Formula, Space group, System, Functional, Result
Al4SnSb2Te, I-42m, -, r2SCAN+rVV10, shear modulus μ 29 GPa; elastic modulus 74 GPa
Zr4PbC2(130) surface, Cmcm, -, r2SCAN+rVV10, WF 3.75 eV
Nb5Si3, I4/mcm, Au in dilute solid solution, DFT-r2SCAN, dilute heat of solution of Au -0.55 eV; Au dissolution enthalpy under solute-saturated conditions -0.06 eV; ΔV per Au atom 5.2 Å3
MgZn7O8, Cm, -, DFT-r2SCAN, magnetic moment 0.00 μB/atom